Calculated properties

crystal & symmetry & system & functional & remark & substitution energy E$_{sub}$ [eV] \\
\hline
Cr (chromium) & Pm$\bar{3}$n, cubic & substitutional Pd (12-fold site), 1 in 32 & mBEEF & - & 0.47 \\
ZrIrRhIn & I$\bar{4}$m2, tetragonal & Cu atom occupying an Ir lattice site, 1 in 8 & HSE06 & - & 1.68 \\
NbAs$_{2}$ (niobium diarsenide) & C2/m, monoclinic & Bi atom occupying an As lattice site (8-fold site), 1 in 24 & HSE06 & doubtful: it includes the strain energy of another functional's geometry & 1.62 \\
cubic double perovskite strontium aluminum niobate & - & Na atom occupying an Al lattice site, 1 in 4 & PBEsol & - & 9.00 \\
Cd$_{2}$ZnSeTe$_{2}$ & Cm, monoclinic & P atom occupying a Se lattice site, 1 in 6 & SCAN+rVV10 & doubtful: it includes the strain energy of another functional's geometry & 1.83 \\
La$_{2}$Rh$_{3}$ZnSi$_{4}$ & P$\bar{4}$m2, tetragonal & Co atom occupying a Rh lattice site (5-fold site), 1 in 12 & HSE06 & - & 1.51 \\
Ge$_{3}$Sb$_{2}$SeTe$_{5}$ & P1, triclinic & Bi atom occupying a Ge lattice site (site 2 of 3), 1 in 9 & r2SCAN & doubtful: it includes the strain energy of another functional's geometry & -0.12 \\
Au$_{6}$CuInSn$_{8}$ & P$\bar{3}$m1, trigonal & Al atom occupying a Sn lattice site (site 2 of 4), 1 in 24 & r2SCAN & - & -0.18 \\